DFT results

| Formula | Symmetry | Method | Index of refraction (GGA-PBEsol) | Birefringence at the GGA-PBEsol level |
|---|---|---|---|---|
| MnTiGeO5 | P-1 | PBEsol, on the structure from r2SCAN+U, of the electrons alone, at long wavelengths | 2.361 | 0.205 |